compound & symmetry & functional & K$_{0}$ [GPa] \\
\hline
AgCd$_{2}$InO$_{4}$ & I-42m & DFT (PBEsol) & 101 \\
Te$_{3}$Se$_{5}$O$_{18}$ & R3 & rVV10 & 42 \\
Ba₂HFBr₂ & P4̄m2 & optB88-vdW & 40 \\
AgAlSnTe$_{4}$ & I-4 & DFT-LDA & 33 \\
SrRh$_{2}$B$_{2}$N & I4/mmm & hybrid DFT (HSE06) & 189 \\
MgNi$_{2}$Al & Fm-3m & PET-OMAD-S (machine-learned potential) & 126 \\
Ti$_{2}$TaMoC$_{4}$ & P2/m & DFT (PBEsol) & 309 \\
ordered Sc$_{3}$Al$_{0.5}$Ga$_{0.5}$Si$_{2}$ & C2/m & DFT (PBEsol) & 98 \\